Computed values

According to r2SCAN, Fe substituting for Cu (site 1 of 2) in Cu [C2/m] (1 in 27) has a ΔE$_{sub}$ of 0.76 eV.

As measured, Ag (fcc, Fm-3m) has a work function of 4.31 eV (thermionic). At the PBEsol level, the (10-11) surface of hcp Ag [P63/mmc] (8.8 Å film) shows an E$_{vac}$ − E$_{F}$ of 4.51 eV.